Calculated properties

A neutral vacant Hf site in ZrHfO4 in I41md (calculated in a cell of 24 atoms) was studied in DD-r²SCANH, where its calculated electronic gap between occupied and empty levels equals 3.223 eV, its total spin moment per cell equals 4 Bohr magnetons and its maximum spin magnetic moment on a single atom equals 0.861 Bohr magnetons. Within DFT-r2SCAN, SnPbS2 in P-1 (remark: doubtful: the cell's symmetry or starting geometry may have kept it from a lower structure) is found to have a calculated electronic gap between occupied and empty levels of 0.000 eV.